DFT results

With PBEsol, we obtain for neutral V_N (site 4 of 4) in Sc5Y3N8 (P2/m, #10) (32-atom cell) a calculated E_LUMO − E_HOMO of 0.000 eV.

With r²SCAN+D3(BJ), we obtain for neutral V_As (site 3 of 6) in Al4GaInAs6 (P3m1, #156) (48-atom cell) (remark: doubtful: the moment doesn't fit the electron count, so bands are partly filled on this k-mesh) a calculated E_LUMO − E_HOMO of 0.000 eV.

With DD-RSH-CAM, we obtain for a neutral Ge interstitial in Ba2GeO2Te2 (P21/m) (28-atom cell) a calculated E_LUMO − E_HOMO of 0.729 eV.

Calculations on MoLi2OF5 (Cm, #8) with CAM-B3LYP yield a calculated E_LUMO − E_HOMO of 6.865 eV.

With SCAN0, we obtain for a neutral N vacancy (site 4 of 7) in In2Ga6N7As (P3m1) (48-atom cell) a calculated E_LUMO − E_HOMO of 0.000 eV.

Calculations on Sn substituting for P in Cs3BP2 (C2/c) (1 in 8) with RS-DDH yield a calculated E_LUMO − E_HOMO of 1.301 eV, a net spin magnetization integrated over the cell of 1 μ_B and a maximum atom-resolved spin moment of 0.269 μ_B.

Calculations on Pd_Si (site 7 of 7) in 21R-silicon carbide (14.3% Pd) with HSE06 yield a calculated E_LUMO − E_HOMO of 0.000 eV.

With HSE06, we obtain for As_Zn in Zn2SiO4 (zinc silicate) (I-42d, #122) (1 in 8) a calculated E_LUMO − E_HOMO of 2.065 eV, a net spin magnetization integrated over the cell of 1 μ_B and a maximum atom-resolved spin moment of 0.421 μ_B.

With r²SCAN0, we obtain for neutral V_Ta (site 1 of 2) in Ta3NaK2O9 (P-3m1, #164) (45-atom cell) (remark: doubtful: the k-mesh, or the interpolation on it, may be too coarse) a calculated E_LUMO − E_HOMO of 0.682 eV.

With PBEsol, we obtain for Al_Ge (site 3 of 3) in ordered Ge0.75Si0.25 (Pmc21, #26) (1 in 24) a calculated E_LUMO − E_HOMO of 0.000 eV.

With optB86b-vdW, we obtain for Sn_As in CdNaAs (Pnma, #62) (6.25% Sn) a calculated E_LUMO − E_HOMO of 0.000 eV.

Calculations on ordered CuInS1.5Te0.5 (C2, #5) with PBEsol yield a calculated E_LUMO − E_HOMO of 0.045 eV.

With PBEsol, we obtain for As_Si in SrSi2 (strontium disilicide) (P4332, #212) (1 in 16) a calculated E_LUMO − E_HOMO of 0.000 eV.

Calculations on Co_Ti in pseudobrookite magnesium dititanate (1 in 12) with PBEsol yield a calculated E_LUMO − E_HOMO of 0.299 eV.

Calculations on Te_As in ordered In0.5Ga0.5As0.25Sb0.75 (P3m1, #156) (1 in 4) with r²SCAN yield a calculated E_LUMO − E_HOMO of 0.000 eV.

With r²SCAN+rVV10, we obtain for Se_Al in YAlO3 (yttrium orthoaluminate) (Pnma, #62) (1 in 8) a calculated E_LUMO − E_HOMO of 1.152 eV.

Calculations on Ca_Sr in antiperovskite SnSr3O (1 in 24) with HSE06 yield a calculated E_LUMO − E_HOMO of 0.163 eV.

With PBEsol, we obtain for Cd substituting for Si in hexagonal diamond Si (P63/mmc) (1 in 48) a calculated E_LUMO − E_HOMO of 0.000 eV.

With DD-PBE0, we obtain for F_O (site 4 of 4) in MgO8Cl2 (P21/c, #14) (1 in 32) a calculated E_LUMO − E_HOMO of 5.327 eV, a net spin magnetization integrated over the cell of 1 μ_B and a maximum atom-resolved spin moment of 0.211 μ_B.

With PBEsol, we obtain for Fe_Ge in stannite copper zinc germanium sulfide (I-42m, #121) (1 in 4) a calculated E_LUMO − E_HOMO of 0.000 eV.

With PBEsol, we obtain for F_O in Pd6AgYO8 (Pm-3, #200) (1 in 16) a calculated E_LUMO − E_HOMO of 0.000 eV.

Calculations on In4Ga3P3As4 (Cm) with PBEsol yield a calculated E_LUMO − E_HOMO of 0.000 eV.

With PBEsol, we obtain for Os_Fe in Fe4CeB4 (P42/n, #86) (12.5% Os) a calculated E_LUMO − E_HOMO of 0.046 eV.

With HSE06, we obtain for Bi_Sb (site 4 of 6) in GaIn5Sb6 (Cm, #8) (1 in 18) a calculated E_LUMO − E_HOMO of 0.115 eV.